HSE06 on r2SCAN geometries predicts that an O atom (bonded to 2 In, 1 Ga and 1 Zn; 3.10 Å from the defect) at an O vacancy with one H 4.1 Å away (charge +1; as H on metal; the missing O was bonded to 2 Ga and 1 Zn; the metals nearest to the vacant site are Zn at 2.0 Å, Ga at 2.5 Å, Ga at 3.3 Å, In at 3.6 Å and In at 3.7 Å) in amorphous InGaZnO4 of low density (4.75 g/cm³) (remark: such values missed their lab check; a learned potential made the glass; includes a lasting rearrangement of the glass; the sign means little, as η is near 1) has an oxygen-17 quadrupolar coupling C_Q of 3.48 MHz. r2SCAN with semicore states predicts that an O atom (bonded to 1 In and 2 Ga at 1.81 to 2.18 Å) in amorphous mixed oxide of indium, gallium and zinc in the atomic proportions 1:4:1 (melt-quench model no. 6, without defects) (remark: such values missed their lab check; a learned potential made the glass) has an oxygen-17 quadrupolar coupling C_Q of 5.45 MHz. LAK on r2SCAN geometries gives an O atom (bonded to 1 Ga and 3 Zn; 3.16 Å from the defect) at an O vacancy holding one H (charge -1; as H on metal; the missing O was bonded to 2 In and 2 Zn; nearest metals Zn at 1.7 Å, Zn at 2.0 Å, In at 2.3 Å, In at 2.4 Å and Ga at 3.5 Å) in amorphous In-Ga-Zn oxide (In:Ga:Zn = 5:1:3) (remark: such values missed their lab check; a learned potential made the glass; it may ionize in a larger cell; metals trap two of the electrons, and in HSE06 such forms are almost never as stable as charge +1) an oxygen-17 quadrupolar coupling C_Q of 3.27 MHz. HSE06 on r2SCAN geometries predicts that an O atom (bonded to 1 Ga and 3 Zn; 3.21 Å from the defect) at an O vacancy (charge 0; the missing O was bonded to 1 Ga and 2 Zn; nearest metals Zn at 1.6 Å, Zn at 1.6 Å, Ga at 1.6 Å, Zn at 3.3 Å and Zn at 3.4 Å) in amorphous Ga-Zn oxide (Ga:Zn = 1:2) (remark: such values missed their lab check; a learned potential made the glass) has an oxygen-17 quadrupolar coupling C_Q of -2.98 MHz. LAK on r2SCAN geometries gives an O atom (bonded to 2 In, 1 Ga and 1 Zn; 3.13 Å from the defect) at an O vacancy with one H 2.1 Å away (charge -1; as H on metal; the missing O was bonded to 3 In and 1 Zn; the metals nearest to the vacant site are Zn at 1.7 Å, In at 1.7 Å, In at 2.1 Å, In at 2.6 Å and Zn at 3.6 Å) in amorphous mixed oxide of indium, gallium and zinc in the atomic proportions 2:1:2 (remark: such values missed their lab check; a learned potential made the glass; it may ionize in a larger cell; metals trap two of the electrons, and in HSE06 such forms are almost never as stable as charge +1) an oxygen-17 quadrupolar coupling C_Q of -3.28 MHz. LAK on r2SCAN geometries gives an O atom (bonded to 1 Ga and 2 Zn at 1.81 to 1.91 Å) in gallium zinc oxide (amorphous, 1 Ga per 1 Zn) (melt-quench model no. 6, without defects) (remark: such values missed their lab check; a learned potential made the glass; the sign means little, as η is near 1) an oxygen-17 quadrupolar coupling C_Q of 4.39 MHz. r²SCAN gives an O atom (neighbours Ga at 1.84 Å (which has 4 O), Zn at 1.90 Å (4 O), Zn at 1.91 Å (4 O); 3.25 Å from the defect) at an O vacancy (charge 0; the missing O was bonded to 2 In and 1 Ga; nearest metals In at 1.3 Å, In at 1.8 Å, Ga at 2.9 Å, Zn at 3.3 Å and Zn at 3.5 Å) in amorphous mixed oxide of indium, gallium and zinc in the atomic proportions 1:3:2 (remark: such values missed their lab check; a learned potential made the glass) an oxygen-17 quadrupolar coupling C_Q of 3.74 MHz and a ηQ of 0.60. LAK on r2SCAN geometries predicts that an O atom (bonded to 3 In; 3.01 Å from the defect) at an O vacancy (charge +2; the missing O was bonded to 3 In; nearest metals In at 2.0 Å, In at 2.3 Å, Zn at 3.3 Å, In at 3.3 Å and In at 3.6 Å) in indium zinc oxide (amorphous, 2 In per 1 Zn) (remark: such values missed their lab check; a learned potential made the glass; the structure isn't a minimum in HSE06; includes a lasting rearrangement of the glass) has an oxygen-17 quadrupolar coupling C_Q of 4.16 MHz. HSE06 on r2SCAN geometries gives an O atom (bonded to 1 In and 2 Ga; 2.62 Å from the defect) at interstitial H (charge +1; as a hydroxyl; nearest metals Ga at 2.4 Å, Ga at 2.5 Å, In at 2.6 Å, In at 2.6 Å and In at 2.7 Å) in indium gallium oxide (amorphous, 1 In per 1 Ga) (remark: such values missed their lab check; a learned potential made the glass) an oxygen-17 quadrupolar coupling C_Q of 6.24 MHz. r²SCAN gives an O atom (bonded to 4 In; 3.50 Å from the defect) at an O vacancy (charge +2; the missing O was bonded to 3 In and 1 Zn; nearest metals In at 2.0 Å, Zn at 2.2 Å, In at 2.2 Å, In at 2.9 Å and Zn at 3.1 Å) in amorphous mixed oxide of indium, gallium and zinc in the atomic proportions 10:1:1 (remark: such values missed their lab check; a learned potential made the glass; includes a lasting rearrangement of the glass) an oxygen-17 quadrupolar coupling C_Q of 1.92 MHz and a ηQ of 0.45. r²SCAN gives an O atom (bonded to 4 Zn; 2.81 Å from the defect) at interstitial H (charge -1; as a hydroxyl; nearest metals Zn at 2.3 Å, Zn at 2.3 Å, Zn at 2.5 Å, Zn at 2.5 Å and In at 2.6 Å) in indium zinc oxide (amorphous, 1 In per 5 Zn) (remark: such values missed their lab check; a learned potential made the glass; it may ionize in a larger cell; metals trap two of the electrons, and in HSE06 such forms are almost never as stable as charge +1) an oxygen-17 quadrupolar coupling C_Q of -0.83 MHz and a ηQ of 0.59. LAK on r2SCAN geometries gives an O atom (bonded to 1 In and 2 Zn; 2.84 Å from the defect) at an O vacancy holding one H (charge -1; as H on metal; the missing O was bonded to 4 Zn; nearest metals Zn at 1.6 Å, Zn at 1.8 Å, Zn at 1.8 Å, Zn at 2.3 Å and Zn at 3.1 Å) in amorphous mixed oxide of indium, gallium and zinc in the atomic proportions 1:3:6 (remark: such values missed their lab check; a learned potential made the glass; metals trap two of the electrons, and in HSE06 such forms are almost never as stable as charge +1) an oxygen-17 quadrupolar coupling C_Q of 4.64 MHz. LAK on r2SCAN geometries gives an O atom (bonded to 1 Ga and 2 Zn; 2.89 Å from the defect) at an O vacancy holding two H (charge 0; as two H on metals; the missing O was bonded to 3 Ga; nearest metals Ga at 1.7 Å, Ga at 1.9 Å, Ga at 2.0 Å, Ga at 3.2 Å and Zn at 3.2 Å) in gallium zinc oxide (amorphous, 5 Ga per 1 Zn) (remark: such values missed their lab check; a learned potential made the glass; includes a lasting rearrangement of the glass) an oxygen-17 quadrupolar coupling C_Q of 4.42 MHz. r²SCAN predicts that an O atom (bonded to 2 In and 1 Ga; 3.45 Å from the defect) at interstitial H (charge -1; as H on metal; nearest metals Ga at 1.5 Å, Ga at 2.8 Å, Ga at 3.0 Å, Ga at 3.3 Å and In at 3.4 Å) in indium gallium oxide (amorphous, 1 In per 2 Ga) (remark: such values missed their lab check; a learned potential made the glass; usually not the lowest form at this charge) has an oxygen-17 quadrupolar coupling C_Q of 6.24 MHz and a ηQ of 0.31. r²SCAN gives an O atom (bonded to 4 Zn; 2.89 Å from the defect) at an O vacancy holding two H (charge 0; as two H on metals; the missing O was bonded to 1 Ga and 3 Zn; nearest metals Zn at 1.9 Å, Zn at 2.0 Å, Zn at 2.5 Å, Ga at 3.2 Å and Zn at 3.3 Å) in amorphous mixed oxide of indium, gallium and zinc in the atomic proportions 2:1:3 (remark: such values missed their lab check; a learned potential made the glass) an oxygen-17 quadrupolar coupling C_Q of 2.98 MHz and a ηQ of 0.23. LAK on r2SCAN geometries gives an O atom (bonded to 3 Ga; 3.53 Å from the defect) at interstitial H (charge +1; as a hydroxyl; nearest metals Ga at 2.3 Å, Ga at 2.3 Å, Ga at 2.5 Å, Ga at 2.5 Å and Ga at 3.1 Å) in glassy Ga2O3 (remark: such values missed their lab check; a learned potential made the glass) an oxygen-17 quadrupolar coupling C_Q of 4.49 MHz. LAK on r2SCAN geometries gives an O atom (bonded to 2 In and 2 Zn; 3.07 Å from the defect) at interstitial H (charge -1; as H on metal; nearest metals Zn at 1.7 Å, Zn at 1.8 Å, Zn at 2.8 Å, Zn at 3.0 Å and In at 3.0 Å) in amorphous In-Ga-Zn oxide (In:Ga:Zn = 1:1:2) (remark: such values missed their lab check; a learned potential made the glass; usually not the lowest form at this charge) an oxygen-17 quadrupolar coupling C_Q of 2.36 MHz. HSE06 on r2SCAN geometries gives an O atom (bonded to 4 In; 3.87 Å from the defect) at interstitial H (charge +1; as a hydroxyl; nearest metals In at 2.7 Å, Zn at 2.7 Å, In at 2.8 Å, In at 2.9 Å and In at 3.2 Å) in indium zinc oxide (amorphous, 5 In per 1 Zn) (remark: such values missed their lab check; a learned potential made the glass; includes a lasting rearrangement of the glass) an oxygen-17 quadrupolar coupling C_Q of 2.03 MHz. LAK on r2SCAN geometries gives an O atom (bonded to 1 Ga and 2 Zn; to 1 Ga and 3 Zn without the defect; 1.60 Å from the defect) at an O vacancy (charge +2; the missing O was bonded to 2 In and 2 Zn; nearest metals Zn at 2.2 Å, Zn at 2.2 Å, Ga at 2.7 Å, In at 2.8 Å and In at 2.9 Å) in amorphous mixed oxide of indium, gallium and zinc in the atomic proportions 1:1:4 (remark: such values missed their lab check; a learned potential made the glass) an oxygen-17 quadrupolar coupling C_Q of 4.50 MHz. r²SCAN predicts that an O atom (bonded to 3 Ga; 2.77 Å from the defect) at an O vacancy holding one H (charge +1; as H on metal; the missing O was bonded to 2 Ga and 1 Zn; nearest metals Ga at 1.6 Å, Zn at 2.4 Å, Ga at 2.4 Å, Ga at 3.1 Å and Ga at 3.1 Å) in gallium zinc oxide (amorphous, 2 Ga per 1 Zn) (remark: such values missed their lab check; a learned potential made the glass) has an oxygen-17 quadrupolar coupling C_Q of 6.02 MHz and a ηQ of 0.11. LAK on r2SCAN geometries gives an O atom (bonded to 2 In and 2 Zn; to 3 In and 2 Zn without the defect; 2.58 Å from the defect) at an O vacancy holding two H (charge +2; as one H on metal and a hydroxyl; the missing O was bonded to 1 In, 1 Ga and 1 Zn; nearest metals Zn at 1.9 Å, Ga at 1.9 Å, In at 2.3 Å, Ga at 3.3 Å and In at 3.7 Å) in amorphous mixed oxide of indium, gallium and zinc in the atomic proportions 3:2:1 (remark: such values missed their lab check; a learned potential made the glass) an oxygen-17 quadrupolar coupling C_Q of -1.28 MHz. LAK on r2SCAN geometries predicts that an O atom (bonded to 4 In at 2.07 to 2.28 Å) in amorphous mixed oxide of indium, gallium and zinc in the atomic proportions 3:1:1 (melt-quench model no. 8, without defects) (remark: such values missed their lab check; a learned potential made the glass) has an oxygen-17 quadrupolar coupling C_Q of -2.58 MHz. LAK on r2SCAN geometries gives an O atom (neighbours Ga at 1.87 Å (which has 4 O), In at 2.10 Å (5 O), In at 2.21 Å (6 O); 2.52 Å from the defect) at an O vacancy with one H 2.8 Å away (charge -1; as H on metal; the missing O was bonded to 2 In, 1 Ga and 1 Zn; the metals nearest to the vacant site are In at 1.5 Å, In at 2.1 Å, Zn at 2.2 Å, Ga at 2.2 Å and Ga at 3.4 Å) in amorphous mixed oxide of indium, gallium and zinc in the atomic proportions 3:1:2 (remark: such values missed their lab check; a learned potential made the glass; metals trap two of the electrons, and in HSE06 such forms are almost never as stable as charge +1) an oxygen-17 quadrupolar coupling C_Q of 4.53 MHz and a ηQ of 0.53. r2SCAN with semicore states predicts that an O atom (bonded to 1 In and 3 Zn at 1.89 to 2.07 Å) in amorphous mixed oxide of indium, gallium and zinc in the atomic proportions 5:1:6 (melt-quench model no. 7, without defects) (remark: such values missed their lab check; a learned potential made the glass) has an oxygen-17 quadrupolar coupling C_Q of -1.52 MHz. LAK on r2SCAN geometries predicts that an O atom (of a hydroxyl; neighbours Zn at 1.97 Å (which has 4 O), Zn at 2.19 Å (5 O); H at 0.976 Å; 0.98 Å from the defect) at interstitial H (charge -1; as a hydroxyl; nearest metals Zn at 2.4 Å, Zn at 2.5 Å, Zn at 2.5 Å, Zn at 2.5 Å and In at 3.1 Å) in indium zinc oxide (amorphous, 1 In per 2 Zn) (remark: such values missed their lab check; a learned potential made the glass; it may ionize in a larger cell; metals trap two of the electrons, and in HSE06 such forms are almost never as stable as charge +1; includes a lasting rearrangement of the glass) has an oxygen-17 quadrupolar coupling C_Q of -5.83 MHz and a ηQ of 0.60. LAK on r2SCAN geometries predicts that an O atom (bonded to 2 In, 1 Ga and 1 Zn; 3.18 Å from the defect) at an O vacancy holding one H (charge -1; as H on metal; the missing O was bonded to 1 Ga and 2 Zn; nearest metals Zn at 1.6 Å, Ga at 1.6 Å, Zn at 2.6 Å, Zn at 2.7 Å and Zn at 3.4 Å) in amorphous mixed oxide of indium, gallium and zinc in the atomic proportions 2:1:1 (remark: such values missed their lab check; a learned potential made the glass; it may ionize in a larger cell; metals trap two of the electrons, and in HSE06 such forms are almost never as stable as charge +1) has an oxygen-17 quadrupolar coupling C_Q of 2.52 MHz. r²SCAN gives an O atom (bonded to 3 In and 1 Zn; 3.22 Å from the defect) at an O vacancy with one H 2.3 Å away (charge -1; as H on metal; the missing O was bonded to 1 In and 3 Zn; the metals nearest to the vacant site are In at 1.5 Å, Zn at 1.7 Å, Zn at 1.9 Å, Zn at 2.4 Å and Zn at 3.4 Å) in amorphous In-Zn oxide (In:Zn = 1:1) (remark: such values missed their lab check; a learned potential made the glass; it may ionize in a larger cell; metals trap two of the electrons, and in HSE06 such forms are almost never as stable as charge +1) an oxygen-17 quadrupolar coupling C_Q of 2.76 MHz and a ηQ of 0.28. r²SCAN gives an O atom (bonded to 4 In; 2.34 Å from the defect) at interstitial H (charge -1; as a hydroxyl; nearest metals In at 2.6 Å, In at 2.7 Å, In at 2.8 Å, In at 2.8 Å and In at 2.9 Å) in glassy In2O3 (remark: such values missed their lab check; a learned potential made the glass; metals trap two of the electrons, and in HSE06 such forms are almost never as stable as charge +1; includes a lasting rearrangement of the glass) an oxygen-17 quadrupolar coupling C_Q of 1.86 MHz and a ηQ of 0.85. r2SCAN with semicore states predicts that an O atom (bonded to 3 In and 1 Ga at 1.99 to 2.30 Å) in amorphous mixed oxide of indium, gallium and zinc in the atomic proportions 2:3:1 (melt-quench model no. 5, without defects) (remark: such values missed their lab check; a learned potential made the glass; the sign means little, as η is near 1) has an oxygen-17 quadrupolar coupling C_Q of -2.05 MHz. HSE06 on r2SCAN geometries predicts that an O atom (bonded to 4 Zn; to 3 Zn without the defect; 2.83 Å from the defect) at two interstitial H from a split H2 (charge 0; as one H on metal and a hydroxyl; the metals nearest to either H are Zn at 1.6 Å, Zn at 2.3 Å, Zn at 2.4 Å, Zn at 2.4 Å and Zn at 2.6 Å) in indium zinc oxide (amorphous, 1 In per 3 Zn) (remark: such values missed their lab check; a learned potential made the glass) has an oxygen-17 quadrupolar coupling C_Q of 3.06 MHz. LAK on r2SCAN geometries predicts that an O atom (bonded to 1 In and 2 Ga; 3.20 Å from the defect) at an O vacancy (charge 0; the missing O was bonded to 1 In and 2 Ga; nearest metals Ga at 1.3 Å, Ga at 1.8 Å, In at 2.4 Å, Ga at 3.3 Å and Ga at 3.6 Å) in amorphous In-Ga oxide (In:Ga = 1:5) (remark: such values missed their lab check; a learned potential made the glass) has an oxygen-17 quadrupolar coupling C_Q of 4.66 MHz. r2SCAN with semicore states gives an O atom (bonded to 3 In and 1 Ga at 2.12 to 2.23 Å) in amorphous In-Ga oxide (In:Ga = 3:1) (defect-free, quenched sample 7) (remark: such values missed their lab check; a learned potential made the glass) an oxygen-17 quadrupolar coupling C_Q of -2.44 MHz.